Calculated properties

crystal	system	method	remark	result
otherwise H-passivated (110) surface of Si	band of the scissor of SiH2 bonded to Cl and Ge (one mode per cell) at the reacting site before the step SiH2Cl* → SiH* + HCl(g) (at two bonded surface atoms (Ge-SiH2Cl and Ge-H)), 1.3 nm² supercell	r2SCAN+rVV10	-	harmonic wavenumber 927 cm-1; harmonic wavenumber with D in place of H 670 cm-1
amorphous SiO₂ with a surface OH density of 4.1 nm⁻²	band of the symmetric N-C stretch of CH3 bonded to N (mixed with the rock of CH3 bonded to N; one mode per cell) at the reacting site after the step O-H* + SiMe3(NMe2) → O-SiMe2(NMe2)* + CH4, 1.5 nm² supercell	DFT (PBEsol)	such values missed their lab check in r2SCAN+rVV10; one small patch, and a learned potential made the glass; the product may have lower forms	harmonic wavenumber 920 cm-1